DFT results

ScNiGe2 (Immm)
functional: DFT-r2SCAN
Sc 3d orbital occupancy per atom: 1.9
centre of gravity of the occupied Sc 3d states with respect to the Fermi energy: -2.35 eV
Ni 3d orbital occupancy per atom: 8.9
centre of gravity of the occupied Ni 3d states with respect to the Fermi energy: -2.67 eV
Ge 4s orbital occupancy per atom: 1.4
centre of gravity of the occupied Ge 4s states with respect to the Fermi energy: -9.22 eV

YBCO-247 (Ba4Y2Cu7O15)
functional: DFT-r2SCAN
Ba 5p orbital occupancy per atom: 5.9
centre of gravity of the occupied Ba 5p states with respect to the Fermi energy: -11.13 eV
Y 4d orbital occupancy per atom: 1.2
centre of gravity of the occupied Y 4d states with respect to the Fermi energy: -3.67 eV
Cu 3d orbital occupancy per atom: 9.2
centre of gravity of the occupied Cu 3d states with respect to the Fermi energy: -2.80 eV

Ti5Rh6Pd (Immm)
functional: DFT-r2SCAN
Ti 3d orbital occupancy per atom: 2.7
centre of gravity of the occupied Ti 3d states with respect to the Fermi energy: -2.86 eV
Rh 4d orbital occupancy per atom: 8.3
centre of gravity of the occupied Rh 4d states with respect to the Fermi energy: -3.32 eV
Pd 4d orbital occupancy per atom: 9.2
centre of gravity of the occupied Pd 4d states with respect to the Fermi energy: -3.55 eV

BaSrCuGeSi2 (Fmmm)
functional: DFT-r2SCAN
Ba 5p orbital occupancy per atom: 6.0
centre of gravity of the occupied Ba 5p states with respect to the Fermi energy: -13.36 eV
Cu 3d orbital occupancy per atom: 9.8
centre of gravity of the occupied Cu 3d states with respect to the Fermi energy: -3.18 eV
Ge 4s orbital occupancy per atom: 1.5
centre of gravity of the occupied Ge 4s states with respect to the Fermi energy: -8.63 eV

Eu3GaP3 (Cmce)
functional: r²SCAN+rVV10
Eu 5d orbital occupancy per atom: 1.5
Eu 4f orbital occupancy per atom: 6.8
centre of gravity of the occupied Eu 4f states with respect to the Fermi energy: -0.34 eV
Ga 4s orbital occupancy per atom: 0.9
centre of gravity of the occupied Ga 4s states with respect to the Fermi energy: -8.26 eV
Ga 4p orbital occupancy per atom: 1.8

CsV3[BP2O8(OH)2]2·2H2O (C2/m)
functional: r²SCAN+U
B 2p orbital occupancy per atom: 1.1
occupied B 2p band center relative to the valence band maximum: -8.00 eV
P 3p orbital occupancy per atom: 1.1
occupied P 3p band center relative to the valence band maximum: -6.90 eV
O 2p orbital occupancy per atom: 5.0
occupied O 2p band center relative to the valence band maximum: -4.93 eV

Tb4RhCd (F-43m)
functional: DFT-r2SCAN
Tb 5d orbital occupancy per atom: 2.2
centre of gravity of the occupied Tb 5d states with respect to the Fermi energy: -1.51 eV
Rh 4d orbital occupancy per atom: 8.4
centre of gravity of the occupied Rh 4d states with respect to the Fermi energy: -2.75 eV
Cd 4d orbital occupancy per atom: 9.9
centre of gravity of the occupied Cd 4d states with respect to the Fermi energy: -8.83 eV

ZnRe2O8·4H2O (P-1)
functional: r²SCAN+rVV10
Zn 3d orbital occupancy per atom: 9.9
occupied Zn 3d band center relative to the valence band maximum: -3.19 eV
Re 5d orbital occupancy per atom: 3.9
occupied Re 5d band center relative to the valence band maximum: -4.46 eV
O 2p orbital occupancy per atom: 4.8
occupied O 2p band center relative to the valence band maximum: -2.61 eV

Ba2Pd3InSn4 (P-4m2)
functional: DFT-r2SCAN
Ba 5p orbital occupancy per atom: 6.0
centre of gravity of the occupied Ba 5p states with respect to the Fermi energy: -13.51 eV
Pd 4d orbital occupancy per atom: 9.4
centre of gravity of the occupied Pd 4d states with respect to the Fermi energy: -2.97 eV
In 5s orbital occupancy per atom: 1.1
centre of gravity of the occupied In 5s states with respect to the Fermi energy: -6.08 eV

RaPb2(CO3)2F2 (R-3m)
functional: r²SCAN+rVV10
O 2p orbital occupancy per atom: 4.8
occupied O 2p band center relative to the valence band maximum: -3.12 eV
F 2p orbital occupancy per atom: 5.7
occupied F 2p band center relative to the valence band maximum: -2.59 eV

CoTh6Cl15 (Im-3m)
functional: r²SCAN+rVV10
Co 3d orbital occupancy per atom: 7.6
occupied Co 3d band center relative to the valence band maximum: -2.20 eV
Th 6d orbital occupancy per atom: 2.2
occupied Th 6d band center relative to the valence band maximum: -3.65 eV
Th 5f orbital occupancy per atom: 0.5
occupied Th 5f band center relative to the valence band maximum: -3.29 eV

BaGd2Sc2O7 (P42/mnm)
functional: DFT-r2SCAN
Sc 3d orbital occupancy per atom: 1.3
occupied Sc 3d band center relative to the valence band maximum: -2.22 eV
O 2p orbital occupancy per atom: 5.0
occupied O 2p band center relative to the valence band maximum: -1.59 eV

V8W (I4/mmm)
functional: DFT-r2SCAN
V 3d orbital occupancy per atom: 4.0
centre of gravity of the occupied V 3d states with respect to the Fermi energy: -1.45 eV
W 5d orbital occupancy per atom: 5.1
centre of gravity of the occupied W 5d states with respect to the Fermi energy: -2.24 eV

La2Au6Ge3 (P-62m)
functional: DFT-r2SCAN
Ge 4s orbital occupancy per atom: 1.5
centre of gravity of the occupied Ge 4s states with respect to the Fermi energy: -9.19 eV
Ge 4p orbital occupancy per atom: 3.1
centre of gravity of the occupied Ge 4p states with respect to the Fermi energy: -3.67 eV

NiHfTe2 (Cmce)
functional: r²SCAN+rVV10
Ni 3d orbital occupancy per atom: 8.9
centre of gravity of the occupied Ni 3d states with respect to the Fermi energy: -1.97 eV
Hf 5d orbital occupancy per atom: 3.1
centre of gravity of the occupied Hf 5d states with respect to the Fermi energy: -2.99 eV
Te 5s orbital occupancy per atom: 1.8
centre of gravity of the occupied Te 5s states with respect to the Fermi energy: -11.60 eV

GdBO3 (C2/c)
functional: DFT-r2SCAN
O 2p orbital occupancy per atom: 4.9
occupied O 2p band center relative to the valence band maximum: -2.48 eV